Computed values

Ni$_2$Si (Pnma), sulfur trapped by the silicon vacancy, S neighboring 9 Ni, incl. Si vacancy formation, μ_S from S$_2$(g), μ_Si from pure Si
functional: r²SCAN+rVV10 on rescaled r²SCAN geometries
remark: not checked against measurements
solution energy (without zero-point energy): 1.11 eV
solution energy (with zero-point energy from r2SCAN): 1.14 eV

Ru(CH3COCHCOCH3)2 on the Al/Ru-terminated (110) facet of RuAl, acac: acetylacetonate
functional: rev-vdW-DF2
net Bader charge on the adsorbate: -1.73 e
work function change on adsorption (one adsorbate per 1.77 nm²): -0.89 eV
highest harmonic wavenumber of the adsorbate: 3055 cm-1

amorphous SiO2 with 4.1 OH per nm², band of the C-H stretch of CH2 bonded to C and N (the 3rd highest in wavenumber of 3 such; one mode per cell) at the reacting site after the step O-H* + SiMe3(NC4H8) → O-SiMe2(NC4H8)* + CH4, 1.5 nm² cell
functional: r²SCAN+rVV10
remark: not checked against measurements; one small patch, and a learned potential made the glass; the product may have lower forms
infrared intensity (per cell, field normal to the surface): 21 km/mol

dimerized diamond(100)-(2×1) surface with a full monolayer of H, one per dimer atom, etch step (*C)2(*CH)CH + H2O2(g) → (*C)2CH(OH) + *CH(OH) (H2O2 breaking the C-C dimer bond), 1.01 nm² supercell
functional: HSE06-D3(BJ)//r²SCAN+rVV10
remark: not checked against measurements
reaction energy (from the separated reactants to the product): -0.15 eV
reaction energy (from the separated reactants to the product, at the best site found): -0.47 eV

interfacial Ge in the Rh(111)/Si$_3$N$_4$(0001) coincidence interface (beta polymorph of Si$_3$N$_4$), on the most loosely packed Rh site, 1.56 nm²/solute, 25:3 matched surface cells, rotated 30°, Si$_3$N$_4$ strained by 2%/2%
functional: r2SCAN meta-GGA
remark: not checked against measurements; an idealized interface, with no sites tried inside the Si3N4
segregation energy from a substitutional site in bulk Rh (negative if bound): -0.51 eV

Si(110) with a single hydrogen atom chemisorbed on each first-layer silicon atom, etch step (*Si)(*SiH)SiCl2 + HCl(g) → (*Si)SiCl3 + *SiH2 (HCl breaking the Si-Si chain bond; once the site has reacted with 1 HCl), cell area 1.25 nm²
functional: HSE06-D3(BJ)//r²SCAN+rVV10 with a CCSD(T) cluster correction
remark: not checked against measurements
adsorption energy before reaction (negative if bound): -0.22 eV

ZnO(10$\bar{1}$0) (wurtzite), hydroxylated, with 3.0 terminal OH/nm², 3.0 bridging OH/nm² and 3.0 H$_2$O/nm², surface O atom (bonded to H and 3 Zn; donating an H bond to O; 1.8 Å below the adsorbate-free surface's top heavy atom) beside reacted acetylacetone (enol) (split into C5H7O2 (on Zn) and H (on O)), θ = 0.75 nm⁻²
functional: r²SCAN+rVV10
remark: other products may be lower
bond length O-H: 0.97 Å
shortest bond length O-Zn: 1.96 Å
longest bond length O-Zn: 2.17 Å
hydrogen-bond length from H to its acceptor (donated to O): 2.07 Å

Ga diffusion along the coincidence interface of Rh(111) with Ti-terminated TiN(111), matched at 16:13 surface cells, rotated by 13.9°, TiN strained by -0.4% and -0.4%
functional: RPBE
remark: the same calculation in r2SCAN missed its lab check; an idealized interface
energy of the substitutional Ga above the most stable state of Ga there: 0.00 eV

amorphous-phase InGaZnO$_4$, Zn atom (neighbours O at 1.93, 1.94 and 1.94 Å; H at 1.66 Å; nearest metal Zn at 2.80 Å; 1.66 Å from the defect) at an O vacancy with one H 2.4 Å away (charge -1; as H on metal; the missing O was bonded to 3 In and 1 Ga; the metals nearest to the vacant site are Ga at 1.4 Å, In at 1.9 Å, In at 2.1 Å, In at 2.5 Å and Ga at 3.4 Å)
functional: HSE06 ΔSCF on r²SCAN geometries
remark: not checked against measurements; a learned potential made the glass; it may ionize in a larger cell; metals trap two of the electrons, and in HSE06 such forms are almost never as stable as charge +1; without the cell's charged background, about 0.2 eV higher per unit of positive charge
core-level Zn 2p binding-energy shift (relative to its element's mean in the defect-free film): -0.11 eV

In-Ga-O in the amorphous phase (In:Ga at. ratio 1:5), Ga atom (bonded to 4 O; 3.23 Å from the defect) at interstitial H (charge -1; as a hydroxyl; nearest metals Ga at 2.3 Å, Ga at 2.7 Å, Ga at 2.7 Å, Ga at 2.7 Å and In at 2.8 Å)
functional: r2SCAN meta-GGA
remark: such values missed their lab check; a learned potential made the glass; metals trap two of the electrons, and in HSE06 such forms are almost never as stable as charge +1; includes a lasting rearrangement of the glass
quadrupole coupling C_Q of ⁷¹Ga: 14.2 MHz
field-gradient asymmetry η: 0.44

pristine MgO(100), I atom (bonded to Si, and to Mg of the surface; one of 2 alike) of intact adsorbed SiH2I2, θ = 0.71 nm⁻²
functional: PBEsol ΔSCF on r²SCAN+rVV10 geometries
remark: its lab check passed, but had no case like this
core-level I 3d5/2 binding energy (from the vacuum level of the adsorbate-free surface, calibrated to one measured line): 623.91 eV

zinc-blende GeSi (F-43m), Co on Si's site, ordered model, neutral, 1 unpaired electron, 1e20 defects/cm³
functional: r²SCAN + T-matrix and Boltzmann transport
remark: this method missed its lab check; leaves out scattering by the defect's spin or reorientation; rough, as its electronic state depends on the k-points; the real, disordered material conducts heat much less well
reduction of the lattice thermal conductivity at 300 K: 76 %
added thermal resistivity at 300 K: 25 m K/kW